At the ωB97X-D3(BJ) level, gaseous EtPO3H2⁺ (doublet, cation of: ethylphosphonic acid) shows an O–H bond length of 0.973 angstrom.
According to ωB97M-V/SMD//B3LYP-D4, the first intermediate in the aqueous cleavage of the Si-C bond of SiF3-CH(SiH3)2 (a cluster model of SiC or SiCO) by HF2⁻ (3 further explicit waters, etchant at 1 mol/L, associative path; at this point: adduct) has a Wiberg bond index of the Si–C bond to the leaving group of 0.73, a partial charge on the central Si from IAO population analysis of 1.96 e and an intrinsic atomic orbital (IAO) charge of the departing carbon of -1.30 e.
At the HISS level, near-interface oxygen vacancy in a-HfO2/a-InGaZnO4 (2.6 Å into the amorphous InGaZnO4 from interface 2, total charge +2, reaction: H in the O vacancy + H on a nearby anion → the vacancy + H2) (remark: one path at one site in one model; the end was held apart, and is no minimum; the H2 is bound to the site; not checked against measurements) shows an energy change of the reaction (products minus reactants) of 1.75 eV.
At the ωB97M-V//PBE0-D3(BJ) level, the gas-phase reaction BMe3(NH2Me) → BMe3 + MeNH2 (remark: this method missed its lab check) shows a DH_298 (bond dissociation enthalpy) of 72.9 kJ/mol, a Gibbs energy change on reaction at 298 K and 1 bar of 17 kJ/mol, a Gibbs energy change on reaction at 500 K and 1 bar of -19 kJ/mol and a Gibbs energy change on reaction at 700 K and 1 bar of -53 kJ/mol.